First-principles data

r2SCAN meta-GGA gives the (11-1) surface of CdAlSiAs3 (Cc) (remark: may be polar) an E_surf of 0.8 J/m^2.
r2SCAN meta-GGA gives OsGa2 (I4/mmm) a magnetic moment per atom of 0.0 μ_B/atom.
Boltzmann equation in r²SCAN+U+rVV10 predicts that AlMoF₆ (R3̄) (temperature: 300) (remark: without scattering by spins) has an average lattice thermal conductivity at 300 K (dispersion-corrected r2SCAN+U) of 12.7 W/(m K), a κ_lat along the lowest-conductivity axis (T = 300 K, BTE, r²SCAN+U) of 11.32 W/(m K) and a r2SCAN+U Boltzmann-transport phonon thermal conductivity anisotropy factor (highest/lowest direction) at T = 300 K of 1.38.
HSE06 hybrid DFT predicts that KAcTe₂ (P6₃/mmc) has a theoretical direct gap E_g^dir of 2.83 eV and a theoretical E_g (with SOC) of 2.22 eV.
r²SCAN+rVV10 gives MgHg₂Cd₂Se₅ (I4̄m2) a formation energy per atom of -0.7 eV atom⁻¹.
HSE06 hybrid DFT gives ZnAlAsSe (R3m) a theoretical direct gap E_g^dir of 2.47 eV.
r²SCAN+U gives sodium cuprate(III) (NaCuO₂) (Pnma) a shear modulus μ of 39 GPa and a Young's modulus of 99 GPa.
r2SCAN meta-GGA predicts that the (100) surface of BiSbO2S (Cmc21) has an E_surf of 0.3 J/m^2.